crystal	symmetry	functional	remark	HSE06 migration barrier of interstitial Cu along the lowest-energy path [eV]
Mg2Ge3O8	R-3m	HSE06 (on a learned potential's structures, which DFT didn't relax again where its forces were small, with any size correction from that potential's own relaxations, and in HSE06's lattice)	here with no correction for the supercell's size	0.85